Simulation summary

MoCrB3 (space group Cmcm)
functional: r2SCAN meta-GGA
plasma energy: 2.72 eV
RMS Fermi velocity: 2.70 ×10⁵ m/s
bulk resistivity × electron mean free path: 19.6 ×10⁻¹⁶ Ω m²
ωp,min: 1.98 eV
Drude plasma energy (maximum over directions): 3.07 eV
resistivity × MFP along the best axis: 16.2 ×10⁻¹⁶ Ω m²

Hf5ZrFe4 (space group P4/mmm)
functional: r2SCAN meta-GGA
plasma energy: 3.39 eV
RMS Fermi velocity: 3.34 ×10⁵ m/s
bulk resistivity × electron mean free path: 15.4 ×10⁻¹⁶ Ω m²
ωp,min: 1.26 eV
Drude plasma energy (maximum over directions): 4.05 eV
resistivity × MFP along the best axis: 10.8 ×10⁻¹⁶ Ω m²

LaRh2GeSi (space group I4mm)
functional: r2SCAN meta-GGA
plasma energy: 3.96 eV
RMS Fermi velocity: 4.78 ×10⁵ m/s
bulk resistivity × electron mean free path: 16.4 ×10⁻¹⁶ Ω m²
ωp,min: 3.30 eV
Drude plasma energy (maximum over directions): 5.02 eV
resistivity × MFP along the best axis: 11.0 ×10⁻¹⁶ Ω m²

La6AuGe2 (space group Immm)
functional: r2SCAN meta-GGA
plasma energy: 1.46 eV
RMS Fermi velocity: 1.63 ×10⁵ m/s
bulk resistivity × electron mean free path: 41.0 ×10⁻¹⁶ Ω m²
ωp,min: 1.26 eV
Drude plasma energy (maximum over directions): 1.72 eV
resistivity × MFP along the best axis: 31.1 ×10⁻¹⁶ Ω m²

Mg4HfAu5 (space group P4/mmm)
functional: r2SCAN meta-GGA
plasma energy: 6.69 eV
RMS Fermi velocity: 9.62 ×10⁵ m/s
bulk resistivity × electron mean free path: 11.0 ×10⁻¹⁶ Ω m²
ωp,min: 5.96 eV
Drude plasma energy (maximum over directions): 7.03 eV
resistivity × MFP along the best axis: 9.72 ×10⁻¹⁶ Ω m²

Mg4Rh2GaSi (space group P-6m2)
functional: r2SCAN meta-GGA
plasma energy: 5.29 eV
RMS Fermi velocity: 6.66 ×10⁵ m/s
bulk resistivity × electron mean free path: 13.3 ×10⁻¹⁶ Ω m²
ωp,min: 2.22 eV
Drude plasma energy (maximum over directions): 6.28 eV
resistivity × MFP along the best axis: 9.92 ×10⁻¹⁶ Ω m²

Ca8Cr3N8 (space group C2/m)
functional: r2SCAN meta-GGA
plasma energy: 0.97 eV
RMS Fermi velocity: 1.45 ×10⁵ m/s
bulk resistivity × electron mean free path: 85.3 ×10⁻¹⁶ Ω m²
ωp,min: 0.81 eV
Drude plasma energy (maximum over directions): 1.20 eV
resistivity × MFP along the best axis: 55.3 ×10⁻¹⁶ Ω m²

NiRh4Ga3 (space group R-3m)
functional: r2SCAN meta-GGA
plasma energy: 3.91 eV
RMS Fermi velocity: 4.05 ×10⁵ m/s
bulk resistivity × electron mean free path: 17.2 ×10⁻¹⁶ Ω m²
ωp,min: 3.45 eV
Drude plasma energy (maximum over directions): 4.13 eV
resistivity × MFP along the best axis: 14.8 ×10⁻¹⁶ Ω m²

Ni8SnAs2 (space group P-1)
functional: r2SCAN meta-GGA
plasma energy: 3.03 eV
RMS Fermi velocity: 2.78 ×10⁵ m/s
bulk resistivity × electron mean free path: 16.1 ×10⁻¹⁶ Ω m²
ωp,min: 2.42 eV
Drude plasma energy (maximum over directions): 3.69 eV
resistivity × MFP along the best axis: 11.2 ×10⁻¹⁶ Ω m²

CrMnCo2 (space group P4/mmm)
functional: r2SCAN meta-GGA
plasma energy: 3.53 eV
RMS Fermi velocity: 2.42 ×10⁵ m/s
bulk resistivity × electron mean free path: 11.1 ×10⁻¹⁶ Ω m²
ωp,min: 3.48 eV
Drude plasma energy (maximum over directions): 3.56 eV
resistivity × MFP along the best axis: 10.7 ×10⁻¹⁶ Ω m²

Co3Ga (space group P63/mmc)
functional: r2SCAN meta-GGA
plasma energy: 5.80 eV
RMS Fermi velocity: 3.50 ×10⁵ m/s
bulk resistivity × electron mean free path: 7.43 ×10⁻¹⁶ Ω m²
ωp,min: 5.34 eV
Drude plasma energy (maximum over directions): 6.62 eV
resistivity × MFP along the best axis: 6.55 ×10⁻¹⁶ Ω m²

Y2Ti2Ge2N (space group I4/mmm)
functional: r2SCAN meta-GGA
plasma energy: 2.75 eV
RMS Fermi velocity: 3.13 ×10⁵ m/s
bulk resistivity × electron mean free path: 21.5 ×10⁻¹⁶ Ω m²
ωp,min: 2.38 eV
Drude plasma energy (maximum over directions): 2.92 eV
resistivity × MFP along the best axis: 18.6 ×10⁻¹⁶ Ω m²

Ti2WGa (space group P4/mmm)
functional: r2SCAN meta-GGA
plasma energy: 4.20 eV
RMS Fermi velocity: 4.49 ×10⁵ m/s
bulk resistivity × electron mean free path: 13.0 ×10⁻¹⁶ Ω m²
ωp,min: 3.46 eV
Drude plasma energy (maximum over directions): 4.53 eV
resistivity × MFP along the best axis: 11.5 ×10⁻¹⁶ Ω m²

BaCaMg2Si2 (space group P-3m1)
functional: r2SCAN meta-GGA
plasma energy: 1.54 eV
RMS Fermi velocity: 4.81 ×10⁵ m/s
bulk resistivity × electron mean free path: 104 ×10⁻¹⁶ Ω m²
ωp,min: 1.48 eV
Drude plasma energy (maximum over directions): 1.65 eV
resistivity × MFP along the best axis: 95.2 ×10⁻¹⁶ Ω m²

Sc3Au4Zn2 (space group Amm2)
functional: r2SCAN meta-GGA
plasma energy: 3.40 eV
RMS Fermi velocity: 3.41 ×10⁵ m/s
bulk resistivity × electron mean free path: 16.6 ×10⁻¹⁶ Ω m²
ωp,min: 2.67 eV
Drude plasma energy (maximum over directions): 4.10 eV
resistivity × MFP along the best axis: 10.6 ×10⁻¹⁶ Ω m²

La5Zn4Ga (space group P4/mmm)
functional: r2SCAN meta-GGA
plasma energy: 3.63 eV
RMS Fermi velocity: 3.77 ×10⁵ m/s
bulk resistivity × electron mean free path: 16.9 ×10⁻¹⁶ Ω m²
ωp,min: 2.99 eV
Drude plasma energy (maximum over directions): 3.91 eV
resistivity × MFP along the best axis: 14.4 ×10⁻¹⁶ Ω m²